Simulation summary

Within r2SCAN, copper monosulfide (CuS) (F-43m, no. 216) is found to have a near-Fermi-level density of states (DOS, window half-width ≈ 0.4 eV) of 0.753 states/eV per atom. A (001)-oriented surface of HfCrP (Pnma, no. 62) (14.9 Å film) was studied in vdW-DF-cx, where its work function Φ equals 3.67 eV. A sulfur-on-nitrogen substitution (site 1 of 6) in YSc<sub>3</sub>In<sub>2</sub>N<sub>6</sub> (P3m1, no. 156) (1 in 24) was studied in LDA (remark: doubtful: it includes the strain energy of another functional's geometry), where its substitution energy E<sub>sub</sub> equals 0.86 eV. Within HSE06, the (100) surface of Sc2S2Se (Immm) (7.4 Å film) is found to have a calculated band gap E<sub>g</sub> of 2.12 eV.